Computed values

amorphous Ga2O3, Ga atom (with a share of the trapped electrons; neighbours O at 1.82, 1.88 and 1.93 Å; nearest metal Ga at 2.43 Å; 1.99 Å from the defect) at an O vacancy holding one H (charge -1; as H on metal; the missing O was bonded to 3 Ga; nearest metals Ga at 1.9 Å, Ga at 1.9 Å, Ga at 2.0 Å, Ga at 2.6 Å and Ga at 3.2 Å)
functional: r2SCAN
remark: a learned potential made the glass; metals trap two of the electrons
defect-induced increase in the s-electron population of the atom's sphere: 0.12

a-InGaO (In:Ga = 1:5), In atom (with a share of the trapped electrons; neighbours O at 2.11, 2.13, 2.18, 2.42 and 2.43 Å; nearest metal Ga at 2.63 Å; 3.1 Å from the defect) at interstitial H (charge -1; as a hydroxyl; nearest metals Ga at 2.5 Å, Ga at 2.5 Å, Ga at 2.6 Å, Ga at 2.6 Å and Ga at 2.9 Å)
functional: r2SCAN
remark: a learned potential made the glass; metals trap two of the electrons, and in HSE06 such forms are almost never as stable as charge +1; includes a lasting rearrangement of the glass
defect-induced increase in the s-electron population of the atom's sphere: 0.07

a-InGaO (In:Ga = 2:1), In atom (with a share of the trapped electrons; neighbours O at 2.09, 2.14, 2.22 and 2.40 Å; nearest metal In at 2.76 Å; 2.55 Å from the defect) at interstitial H (charge -1; as a hydroxyl; nearest metals Ga at 2.5 Å, In at 2.5 Å, In at 2.9 Å, In at 2.9 Å and Ga at 2.9 Å)
functional: r2SCAN
remark: a learned potential made the glass; metals trap two of the electrons, and in HSE06 such forms are almost never as stable as charge +1; includes a lasting rearrangement of the glass
defect-induced increase in the s-electron population of the atom's sphere: 0.10

a-InGaZnO₄ obtained at a quenching rate of 3 K ps⁻¹, In atom (with a share of the trapped electrons; neighbours O at 2.17, 2.19, 2.23, 2.38 and 2.50 Å; nearest metal In at 2.86 Å; 1.93 Å from the defect) at an O vacancy holding one H (charge -1; as H on metal; the missing O was bonded to 2 In and 1 Zn; nearest metals In at 1.8 Å, In at 1.9 Å, Zn at 2.2 Å, Ga at 3.3 Å and Zn at 3.5 Å)
functional: r2SCAN
remark: a learned potential made the glass; it may ionize in a larger cell; metals trap two of the electrons, and in HSE06 such forms are almost never as stable as charge +1
defect-induced increase in the s-electron population of the atom's sphere: 0.10

a-GaZnO (Ga:Zn = 1:1), Zn atom (with a share of the trapped electrons; neighbours O at 2.02, 2.06 and 2.09 Å; nearest metal Ga at 2.52 Å; 1.53 Å from the defect) at an O vacancy (charge 0; the missing O was bonded to 2 Ga and 1 Zn; nearest metals Zn at 1.5 Å, Ga at 1.6 Å, Ga at 2.5 Å, Zn at 3.0 Å and Ga at 3.3 Å)
functional: r2SCAN
remark: a learned potential made the glass
defect-induced increase in the s-electron population of the atom's sphere: 0.07